Within MACE-MPA-0 (machine-learned potential), Nb6CoCu [Pm-3] is found to have a V/N of 16.5 A^3/atom.